{"formula": "pyrochlore Lu2Sn2O7", "case": "Sn_i", "xc": "HSE06 hybrid DFT", "remark": "further charges may be stable", "(4+/2+) thermodynamic transition level above the valence band edge [eV]": 2.46, "(4+/2+) thermodynamic transition level below the conduction band edge [eV]": 1.96, "(2+/+) thermodynamic transition level above the valence band edge [eV]": 3.84, "(2+/+) thermodynamic transition level below the conduction band edge [eV]": 0.58, "(+/0) thermodynamic transition level above the valence band edge [eV]": 4.20, "(+/0) thermodynamic transition level below the conduction band edge [eV]": 0.22}
{"formula": "Hf3O3N2", "sg": "Cm, No. 8", "case": "V_N, 2a site at (0.82, 0, 0.06)", "xc": "HSE06 hybrid DFT", "remark": "further charges may be stable", "(3+/2+) thermodynamic transition level above the valence band edge [eV]": 1.75, "(3+/2+) thermodynamic transition level below the conduction band edge [eV]": 2.79, "(2+/+) thermodynamic transition level above the valence band edge [eV]": 2.44, "(2+/+) thermodynamic transition level below the conduction band edge [eV]": 2.11, "(+/0) thermodynamic transition level above the valence band edge [eV]": 3.97, "(+/0) thermodynamic transition level below the conduction band edge [eV]": 0.57}
{"formula": "BaAgScSe3", "sg": "P2_1/m, No. 11", "case": "N_Se, Wyckoff 2e, x = 0.54, y = 0.25, z = 0.36", "xc": "HSE06 hybrid DFT", "(0/-) thermodynamic transition level above the valence band edge [eV]": 0.03, "(0/-) thermodynamic transition level below the conduction band edge [eV]": 1.39}
{"formula": "Cu2GaBS4", "sg": "I-4, No. 82", "case": "V_B", "xc": "HSE06 hybrid DFT", "(-/2-) thermodynamic transition level above the valence band edge [eV]": 1.11, "(-/2-) thermodynamic transition level below the conduction band edge [eV]": 1.97, "(2-/3-) thermodynamic transition level above the valence band edge [eV]": 1.52, "(2-/3-) thermodynamic transition level below the conduction band edge [eV]": 1.56}